Simulation summary

Ni3Si [Pm-3m], Ga on Si's site, rich limits set by the pure elements or spontaneous vacancies, ignoring other compounds | PBEsol on r²SCAN geometries (remark: not checked against measurements) | dissolution energy of Ga from bulk Ga (Ni-rich): -1.35 eV | dissolution energy of Ga from bulk Ga (Si-rich): 0.77 eV